Calculated properties

Zr<sub>5</sub>SiN<sub>8</sub> [No. 166] was studied in DFT-PBE, where its calculated band gap equals 0.76 eV.